* TiAl(101) on a LaAlO3(10−10) (rhombohedral perovskite type) substrate: r2SCAN+rVV10 with HSE06 band edges Schottky barrier Φn 1.31 eV
* RuAl(110) on an AlF3(01−12) (rhombohedral trifluoride type) substrate: r2SCAN+rVV10 with HSE06 band edges Schottky barrier Φn 2.01 eV
* Tb/AlGaSb2(110) interface: r2SCAN with HSE06 band edges (remark: this method failed a lab check: a barrier's change between two contacts on one III–V crystal; this method failed a lab check: a barrier's change between two nitrides or other such compounds on Si or Ge; 4f levels left out) Schottky barrier Φn 0.32 eV, Schottky barrier Φp 0.53 eV
* 1L-SnO contacted by Pd(111): r2SCAN+rVV10 with HSE06 band edges (remark: this method failed a lab check: a barrier's change between two contacts, against spectra) Schottky barrier Φn 1.86 eV, Schottky barrier Φp 2.128 eV
* LuSi on Si(111): r2SCAN with HSE06 band edges (remark: this method failed its lab check) Schottky barrier Φn 0.41 eV, Schottky barrier Φp 0.71 eV
* (101)-oriented NiGe contact on (111)-oriented germanium, with gallium substituted for germanium at the interface, 1.79·10¹⁴ at./cm²: HSE06 (remark: an idealized interface; the same calculation in r2SCAN failed its lab check) electron Schottky barrier height 0.59 eV, Schottky barrier height for holes 0.16 eV
* P4/mmm MnIr(110) on F-43m BN(110): r2SCAN+rVV10 with HSE06 band edges (remark: this method failed a lab check: a barrier's change between two metals on one substrate) Schottky barrier Φn 3.28 eV, Schottky barrier Φp 2.51 eV
* CoGa3(100) on an AlAs(100) substrate: r2SCAN+rVV10 with HSE06 band edges (remark: this method failed a lab check: a barrier's change between two metals on one substrate) Schottky barrier Φn 0.90 eV, Schottky barrier Φp 1.07 eV